At the optB86b-vdW level, the B2 NiAl(1 1 0) surface (Pm-3m) (film thickness 8.1 Å) (remark: doubtful: it includes the strain energy of another functional's geometry) shows a surface energy σ of 1.8 J/m².

At the DFT-LDA level, Au substituting for Mg in MgO (Pm-3n) (1 in 12) shows a total spin moment m_s of the cell of 1 Bohr magnetons and a maximum atom-resolved spin moment of 0.337 Bohr magnetons.

At the DFT (PBE) level, the MgSiO3(1 0 0) surface (C2/m) (film thickness 15.6 Å) shows an average nearest-neighbor distance of 1.786 Å, a film thickness measured between the outermost atomic centers of 14.51 Å and a minimum atomic pair distance r_min of 1.630 Å.

At the r2SCAN meta-GGA level, a neutral C vacancy (next to 4 Ti and 2 W) in Ti3WC2 (Ima2) (24-atom cell) shows a density of states within about 0.4 eV of the Fermi energy of 0.616 states/eV per atom.

According to PBE+D3(BJ), Pt3Se4Te2 (P3m1) has a density of states within about 0.4 eV of the Fermi energy of 0.299 states/eV per atom.

At the optB86b-vdW level, a thin (001)-oriented layer of Cd (thickness of about 11 Å, with substitution of the outermost Cd by Mn) shows a magnetic moment of 1.7 μB/atom.

According to r2SCAN meta-GGA, Sn substituting for As (next to 4 In) in In4GaAs5 (Imm2) (10% Sn) has a cell length a of 4.221 Å, a lattice parameter b of 21.57 Å, a c-axis length of 6.121 Å, a mean dopant-site bond length (CN = 4) of 2.772 Å and a ΔV_atom/V_atom of 2.128 %.

At the PET-OMat-S (machine-learned potential) level, MnFeCoPd3Ni6 (Pm) shows a bulk modulus B of 165 GPa.

According to revPBE+D3(BJ), the LiSbSe2(0 1 0) surface (P21/m) (film thickness 11.5 Å) has an ionization potential (IP) of 4.8 eV.

According to DFT (PBE), N substituting for O (next to 2 Hf and 1 Sn) in HfSnO4 (Cmmm) (1 in 16) (remark: doubtful) has a maximum atom-resolved spin moment of 0.530 Bohr magnetons.

At the DFT (PBE) level, Mn substituting for Cu in Cu (Fm-3m) (1 in 27) (remark: doubtful: it includes the strain energy of another functional's geometry) shows a substitutional energy of 0.4 eV.

According to DFT (PBEsol), Ge6SnSi (Pm) has a mean nearest-neighbour (NN) distance of silicon for a coordination number of 4 of 2.449 Å and a mean nearest-neighbour (NN) distance of tin for a coordination number of 4 of 2.590 Å.

According to PBE0@PBE, the (0001) surface of Y2O3 (R-3c) (5.0 Å film) has a calculated lowest direct band-gap energy E_dir of 4.573 eV. As measured, bulk Y2O3 (cubic, Ia-3) has a band gap of 5.6 eV.

According to MS2, Ga10Al2SiAs11 (R3) has a calculated ε(lowest unoccupied) − ε(highest occupied) of 0.000 eV.

At the PBE+rVV10L level, Sc4PdPtCd2Zn4 (Cm) (remark: doubtful: the average over energy may be far from the value at the Fermi level itself, and can even change the other way) shows a density of states within about 0.4 eV of the Fermi energy of 0.776 states/eV per atom.

According to rev-vdW-DF2, S substituting for Se (site 2 of 3) in PtSeTe (Cm) (1 in 9) (remark: doubtful: it includes the strain energy of another functional's geometry) has a substitutional energy of -0.1 eV.

At the PBE0 level, neutral interstitial germanium in GeSi5 (P3m1) (simulation box of 36 atoms) shows a calculated largest energy gap near the Fermi level of 1.078 eV and a calculated ε(lowest unoccupied) − ε(highest occupied) of 1.078 eV.

According to DFT-LDA, the (110) surface of L10 PdAu (P4/mmm) (8.0 Å film) (remark: doubtful) has a density of states within about 0.2 eV of the Fermi energy of 0.935 states/eV per atom.

At the DFT (PBE) level, the PdAuAl4(11-20) surface (R-3m) (film thickness 6.4 Å) shows a density of states within about 0.2 eV of the Fermi energy of 0.482 states/eV per atom.

According to DFT-LDA, an atomically thin sheet of SnGeTe4 has a density of states within about 0.4 eV of the Fermi energy of 0.651 states/eV per atom.

At the DFT (PBE) level, a neutral vacancy on the lithium sublattice (12-fold site) in Li15Si4 (I-43d) (simulation box of 38 atoms) (remark: doubtful) shows a density of states within about 0.4 eV of the Fermi energy of 0.313 states/eV per atom.

According to r2SCAN meta-GGA, an atomically thin sheet of 2H-MoTe2 (P63/mmc) (3 layers thick) has an ionization potential (IP) of 4.9 eV. Experimentally, MoTe2 (P63/mmc) has an ionisation energy of 4.9 eV ((0001) face, photoemission).

At the DFT (PBEsol) level, the α-SnS(0 1 0) surface (film thickness 4.0 Å) shows an ionization potential (IP) of 5.2 eV. Measurements on SnS (Pnma) find an ionisation energy of 4.71 eV (single crystal, 300 K, XPS).

According to MACE-MPA-0 (machine-learned potential), ZnTiO3 (Pna21) has a volume of 10 Å3/atom.

According to DFT (PBE), the Ni3Ga(1 1 1) surface (Pm-3m) (film thickness 4.1 Å) has a work function φ of 4.8 eV.

At the r2SCAN+rVV10 level, the LiPbOI(0 1 0) surface (C2/m) (film thickness 8.1 Å) shows a calculated lowest direct band-gap energy E_dir of 3.092 eV.

At the DFT (PBE) level, the (110) surface of MoSi2-type Ti2Pd (I4/mmm) (6.6 Å film) shows a work function φ of 4.0 eV.

At the r2SCAN meta-GGA level, the Au(1 1 1) surface (Im-3m) (film thickness 17.8 Å) shows a density of states within about 0.2 eV of the Fermi energy of 0.275 states/eV per atom.

At the r2SCAN meta-GGA level, KRbZrF6 (P-3m1) shows an electron band mass of 4.15 m0.

At the DFT-LDA level, the MnTe(11-20) surface (P63/mmc) (film thickness 8.1 Å) shows a calculated E_gap of 0.0 eV. In experiments on bulk MnTe (NiAs type, P63/mmc), the optical gap is 1.3 eV (bulk, p-d transition).

According to DFT-LDA, a chlorine atom occupying a sulfur lattice site (site 4 of 4) in Mo3ReS8 (Pmm2) (1 out of 16) (remark: doubtful: it includes the strain energy of another functional's geometry) has a substitutional energy of 0.9 eV.

According to DFT (PBEsol), the IrAgSi2(1 0 0) surface (Pmn21) (film thickness 3.6 Å) (remark: doubtful) has a work function φ of 4.4 eV.